First-principles data

Compound	System	Method	Remark	Binding energy of the Cu 2p3/2 photoemission line (zero at the Fermi level, calibrated using one measured line) [eV]	Cu 2p3/2 binding energy shift relative to the substrate peak [eV]	Cu 2p3/2 core-level shift excluding final-state screening, relative to the same line of the substrate [eV]	Cu 2p3/2 XPS shift due to final-state effects, measured from the substrate's own peak [eV]
pristine Cu(100)	surface Cu atom (bonded to 8 Cu, and to Cl and W of the adsorbate; 0.1 Å above the adsorbate-free surface's top heavy atom; one of 2 alike) beside the adsorbed product of the step WCl5 → WCl4* + Cl*, coverage 0.99 per nm²	r2SCAN ΔSCF on r2SCAN+rVV10 geometries	its lab check passed, but had no case like this; may be in another magnetic state; the product may have lower forms	932.13	-0.68	-0.39	-0.29